Computed values

r²SCAN run on tetragonal NdCo2As2 in I4/mmm finished: mean atomic volume = 16.5 A^3/atom
PBEsol run on rhombohedral Au9In3Bi2Sb in R3 finished: D(E) averaged from about 0.4 eV below to about 0.4 eV above EF = 0.348 states/eV per atom
MACE-MPA-0 (machine-learned potential) run on tetragonal Ta2MoMn(110) surface in P4/mmm, 4.4 Å thick finished: surface formation energy = 2.44 J/m2
r2SCAN+SOC run on tetragonal Ca2Ag5Zn2 in P4/mmm, point defect Au_Zn, 1/8 substitution finished: D(E) averaged from about 0.4 eV below to about 0.4 eV above EF = 0.365 states/eV per atom
r2SCAN+rVV10 run on orthorhombic CoTeMoO6 in P21212, free-standing 2D crystal, layer number N = 1 (remark: not the ground state) finished: average nearest-neighbour interatomic distance = 1.846 Å, thickness d from the bottommost to the topmost atom = 7.483 Å, unit-cell edge length a = 5.013 Å, lattice constant b = 5.232 Å
PBEsol run on monoclinic Ru3CoNi2(010) surface in Cm, 7.8 Å thick finished: vacuum work function = 4.63 eV
r²SCAN run on V2RhC in R3m, (11-20) surface, 7.1 Å film finished: surface formation energy = 2.97 J/m2
r2SCAN+D3(BJ) run on triclinic Cu3Nb2O8(001) surface in P-1, 5.8 Å thick (remark: not the ground state) finished: maximum local spin moment = 0.669 Bohr magnetons
HSE06 run on cubic Be3CdS4 in P-43m finished: calculated VBM–CBM gap = 4.17 eV
r²SCAN run on BaVO2H in P4/mmm, neutral Ba vacancy, 30-atom cell finished: D(E) averaged from about 0.4 eV below to about 0.4 eV above EF = 0.308 states/eV per atom, degree of spin polarisation around EF = 99.88 %, net spin magnetisation per cell = 10 Bohr magnetons, maximum local spin moment = 1.425 Bohr magnetons
PBEsol run on tetragonal Ti3CN2 in P4/nmm finished: D(E) averaged from about 0.4 eV below to about 0.4 eV above EF = 0.339 states/eV per atom
LDA run on tetragonal CoPt3(110) surface in P4/mmm, 5.8 Å thick finished: D(E) averaged from about 0.2 eV below to about 0.2 eV above EF = 1.479 states/eV per atom, degree of spin polarisation around EF = -28.77 %, maximum local spin moment = 2.034 Bohr magnetons